Compound & Space group & Case & Method & Remark & Δγ per 1% of sites (dilute random solution estimate) [mJ/m²] \\
\hline
Re & P63/mmc & La on Re's site at the I2 stacking fault on (0001) & DFT (r2SCAN) & this method missed its lab check; the reference site may not be converged & -37.4 \\